First-principles data

Q: What does PBEsol give for V_Ag^0 in Pd2AgB in R3m (28-atom host supercell)?
A: The density of electronic states g(E) within roughly 0.4 eV on either side of the Fermi level is 0.270 states/eV per atom.